{"formula": "Ti₄GaSn", "sg": "No. 187", "case": "Ge atom occupying a Ga lattice site, 1 in 6", "xc": "r²SCAN", "substitutional energy [eV]": -0.4}
{"formula": "CuBiO₂", "sg": "No. 2", "case": "Zn atom occupying a Cu lattice site (site 2 of 2), 1 in 6", "xc": "HSE06", "remark": "doubtful: it includes the strain energy of another functional's geometry", "substitutional energy [eV]": 0.9}
{"formula": "Ca5Ge3", "sg": "I4/mcm", "case": "Sb substituting for Ge (8-fold site), 1 in 12", "xc": "PBEsol", "substitutional energy [eV]": -1.3}
{"formula": "TiGeN₂O", "sg": "No. 9", "case": "Ga atom occupying a Ge lattice site, 1 in 6", "xc": "MACE-MPA-0 (machine-learned potential)", "substitutional energy [eV]": -0.5}